DFT results

HISS run on cubic AgTi3 (space group Pm-3n, #223) finished: density of electronic states g(E) within roughly 0.4 eV on either side of the Fermi level = 0.695 states/eV per atom, highest Γ-point phonon frequency of the simulation cell = 310.7 cm^-1
HSE06 run on LaSi3Ge2 (space group Imm2) finished: density of electronic states g(E) within roughly 0.4 eV on either side of the Fermi level = 0.363 states/eV per atom, highest Γ-point phonon frequency of the simulation cell = 331.2 cm^-1, E_mix (ref. LaGe5 and LaSi5, both Immm) = 35.48 meV per atom